First-principles data

RhNbBaAs$_2$ (I$\bar{4}$m2)
functional: OFR2
calculated electronic band gap: 0.00 eV

double perovskite CoFeLa$_2$O$_6$ (R$\bar{3}$), (11$\bar{2}$0) surface, 5.4 Å thick film
functional: HSE12
calculated electronic band gap: 2.96 eV